compound & space group & system & functional & remark & result & observed \\
\hline
tetragonal InAl$_2$AsSb$_2$ & #119 & - & LDA & - & volume 28.0 Å³/atom & - \\
tetragonal ordered CuGa$_{0.5}$Al$_{0.5}$Te$_2$ & #82 & - & PBEsol & doubtful & electron effective mass 0.20 m_e & - \\
rhombohedral Co$_3$NiSi$_8$ & #166 & -3% equibiaxial strain in (0001) & r2SCAN & - & calculated band gap 0.00 eV & - \\
tetragonal KLaSn$_2$O$_6$ & #123 & +2% uniaxial strain parallel to [001] & LAK & - & hole mass (harmonic mean over directions) 1.764 m_e & - \\
Dy4Fe6RhGe6 & Im-3m & - & PBE & - & lattice constant a 8.207 Å & - \\
Al3Ge2 & P4/mbm & - & r2SCAN & - & density 4.307 g/cm³; mean distance to the nearest neighbour 2.693 Å; lattice constant a 7.668 Å; lattice constant c 2.967 Å; mean distance from the Al site to its first shell of neighbours 2.747 Å & - \\
CdMnCl$_4$ & - & atomically thin sheet & r2SCAN & - & ionization potential 6.91 eV & - \\
high-temperature hexagonal CsCuCl3 & P63/mmc & - & MS2 & - & density of states within about 0.2 eV of the Fermi level 0.675 states/eV per atom; spin polarisation near the Fermi level -100 %; largest spin moment on one atom 0.615 μB & CsCuCl3 (phase not stated): ordered moment = 0.58 μB (for Cu, 4.2 K, neutron diffraction) \\
tetragonal CuSbTe$_2$ & #115 & - & PBE+D3(BJ) & - & density of states within about 0.2 eV of the Fermi level 0.186 states/eV per atom & - \\
rhombohedral Mg$_2$WGeO$_6$ & #146 & - & mBJ & doubtful & electron effective mass 6.12 m_e & - \\
Fe2CoPd & P4/mmm & - & EAM (force field) & - & volume 12.5 Å³/atom & - \\
ZrAsBr & - & sheet, +2.4% uniaxial strain in its plane, at right angles to a shortest lattice vector, other dimensions held & PBEsol & doubtful & electron affinity 3.60 eV & - \\
cubic Y$_2$CdSe$_4$ & #227 & pressurized to 2 GPa & PBEsol0 & - & calculated band gap 2.02 eV & - \\
marcasite RuP$_2$ & - & +3% equibiaxial strain in (100) & CHGNet 0.3.0 (machine-learned potential) & doubtful: it relaxed to a cell whose proportions differ from the given one's by over 8% & energy relative to the unstrained cell 3.234 meV/atom; mean in-plane stress, positive in tension 1.131 GPa & - \\
PtPI & - & sheet, +1% biaxial strain in its plane & PBE & doubtful & electron affinity 3.95 eV & - \\
ordered WSe$_{1.5}$S$_{0.5}$ & - & atomically thin sheet & HSE06@PBE & doubtful & ionization potential 5.54 eV & - \\